Simulation summary

formula, case, functional, remark, result
gaseous Sn(tBu)(NMe2), name: (tert-butyl)(dimethylamido)tin, G0W0@ωB97X-D3(BJ)//ωB97X-D3(BJ), not checked against measurements, "binding energy of occupied level 14, counted from the highest, with levels of like energy grouped 20.0 eV; binding energy of occupied level 15, counted from the highest, with levels of like energy grouped 22.1 eV; binding energy of occupied level 16, counted from the highest, with levels of like energy grouped 22.7 eV; binding energy of occupied level 17, counted from the highest, with levels of like energy grouped 24.9 eV; binding energy of occupied level 18, counted from the highest, with levels of like energy grouped 27.1 eV"
gaseous GaCl2(OCH2CF3), "name: dichloro(2,2,2-trifluoroethoxo)gallium", G0W0@ωB97X-D3(BJ)//ωB97X-D3(BJ), not checked against measurements, "binding energy of occupied level 14, counted from the highest, with levels of like energy grouped 17.7 eV; binding energy of occupied level 15, counted from the highest, with levels of like energy grouped 17.9 eV; binding energy of occupied level 16, counted from the highest, with levels of like energy grouped 19.8 eV; binding energy of occupied level 17, counted from the highest, with levels of like energy grouped 21.0 eV; binding energy of occupied level 18, counted from the highest, with levels of like energy grouped 22.9 eV; binding energy of occupied level 19, counted from the highest, with levels of like energy grouped 25.0 eV"
gaseous GaCl(NMe3), name: chloro(trimethylamine)gallium, G0W0@ωB97X-D3(BJ)//ωB97X-D3(BJ), not checked against measurements, "binding energy of occupied level 14, counted from the highest, with levels of like energy grouped 23.5 eV; binding energy of occupied level 15, counted from the highest, with levels of like energy grouped 25.4 eV; binding energy of occupied level 16, counted from the highest, with levels of like energy grouped 25.7 eV; binding energy of occupied level 17, counted from the highest, with levels of like energy grouped 29.3 eV"
gaseous Zn(NMe2)2, name: bis(dimethylamido)zinc, G0W0@ωB97X-D3(BJ)//ωB97X-D3(BJ), not checked against measurements, "binding energy of occupied level 14, counted from the highest, with levels of like energy grouped 20.2 eV; binding energy of occupied level 15, counted from the highest, with levels of like energy grouped 22.6 eV; binding energy of occupied level 16, counted from the highest, with levels of like energy grouped 27.0 eV"
gaseous Sn(OH)(dmamp), name: (1-dimethylamino-2-methyl-2-propoxo)(hydroxo)tin, G0W0@ωB97X-D3(BJ)//ωB97X-D3(BJ), not checked against measurements, "binding energy of occupied level 14, counted from the highest, with levels of like energy grouped 14.8 eV; binding energy of occupied level 15, counted from the highest, with levels of like energy grouped 15.1 eV; binding energy of occupied level 16, counted from the highest, with levels of like energy grouped 15.5 eV; binding energy of occupied level 17, counted from the highest, with levels of like energy grouped 16.6 eV; binding energy of occupied level 18, counted from the highest, with levels of like energy grouped 17.3 eV; binding energy of occupied level 19, counted from the highest, with levels of like energy grouped 18.0 eV"
gaseous Si(nPr)(OMe), name: methoxo(propyl)silicon, G0W0@ωB97X-D3(BJ)//ωB97X-D3(BJ), not checked against measurements, "binding energy of occupied level 14, counted from the highest, with levels of like energy grouped 22.0 eV; binding energy of occupied level 15, counted from the highest, with levels of like energy grouped 22.6 eV; binding energy of occupied level 16, counted from the highest, with levels of like energy grouped 24.7 eV; binding energy of occupied level 17, counted from the highest, with levels of like energy grouped 31.2 eV"
gaseous GeCl4(PMe3), name: tetrachloro(trimethylphosphine)germanium, G0W0@ωB97X-D3(BJ)//ωB97X-D3(BJ), not checked against measurements, "binding energy of occupied level 14, counted from the highest, with levels of like energy grouped 23.6 eV; binding energy of occupied level 15, counted from the highest, with levels of like energy grouped 23.8 eV; binding energy of occupied level 16, counted from the highest, with levels of like energy grouped 24.5 eV; binding energy of occupied level 17, counted from the highest, with levels of like energy grouped 25.3 eV; binding energy of occupied level 18, counted from the highest, with levels of like energy grouped 25.8 eV"
gaseous [InI3]2, name: indium triiodide dimer, G0W0@ωB97X-D3(BJ)//ωB97X-D3(BJ), not checked against measurements, "binding energy of occupied level 14, counted from the highest, with levels of like energy grouped 25.8 eV; binding energy of occupied level 15, counted from the highest, with levels of like energy grouped 25.9 eV"